Simulation summary

| compound | space group | case | theory | remark | result |
|---|---|---|---|---|---|
| VTi₃C₂ | P6₃/mmc | vanadium-site W (W(V)), site fraction 1/8 | PBEsol | doubtful: the cells may differ in a second way, such as a distortion that only some of them made, so their differences needn't come from the stated change | mean density of states in a window of roughly ±0.4 eV centred on EF 0.707 states/eV per atom |
| Tl₂ScLiF₆ | Fm3̄m | neutral Tl-site vacancy (V(Tl)), vs. pure elements, 40 atoms/cell | PBEsol | - | ΔEf 2.88 eV |